Computed values

At the r2SCAN+D3(BJ) level, the (101) face of YbPb in P4/mmm, no. 123 (13.8 Å film) shows an electron work function of 3.51 eV.

According to r2SCAN+SOC, the (100) face of HfPd2Cu in Pmmn, no. 59 (4.5 Å film) has an electron work function of 4.54 eV.

According to LDA, the (100) face of Ti5ZnGa2 in I4/mmm, no. 139 (4.0 Å film) has an electron work function of 3.61 eV.

At the r2SCAN+D3(BJ)+SOC level, the (110) face of Ti8Ir2Ga in C2/m, no. 12 (8.2 Å film) shows an electron work function of 3.45 eV.

According to r²SCAN, the (100) surface of BaPd2GaSb in P4/nmm (4.6 Å film) has an electron work function of 3.16 eV.

According to optB86b-vdW, the (110) face of Sc5GeS4 in I4/m, no. 87 (11.7 Å film) has an electron work function of 2.95 eV.

At the HSE03 level, the (010) face of LaY2RhPd2Sn3 in Amm2, no. 38 (19.4 Å film) shows an electron work function of 3.21 eV.

At the GGA-PBEsol level, the (100) face of Cd6SSe5 in Cmmm, no. 65 (8.4 Å film) (remark: doubtful) shows an electron work function of 5.13 eV.

According to LDA, the (11-20) surface of SrMgAu2Ge2 in P-3m1 (4.4 Å film) has an electron work function of 4.26 eV.

According to WC, a neutral vacancy on the scandium sublattice (V_Sc) in a sheet of ScBiTe3 (35-atom cell) (remark: doubtful) has an electron work function of 5.84 eV.

At the LDA level, the (100) face of PdAu2Al6 in Immm, no. 71 (4.2 Å film) shows an electron work function of 4.77 eV.

At the LDA level, the (100) surface of V2WSi2 in P4/mbm (16.1 Å film) shows an electron work function of 4.64 eV.

At the LDA level, the (100) face of Ni2CuIn in I-4m2, no. 119 (3.7 Å film) shows an electron work function of 4.60 eV.

According to HISS, a (110) film of MgTaPt2 (about 12 Å thick, with In for the outermost Mg) has an electron work function of 4.75 eV.

According to r²SCAN, the (11-20) face of Y2GaTe in R-3m, no. 166 (10.1 Å film) has an electron work function of 3.15 eV.

According to HSE, the (001) surface of Pd4Au3In2 in C2/m (8.3 Å film) has an electron work function of 4.70 eV.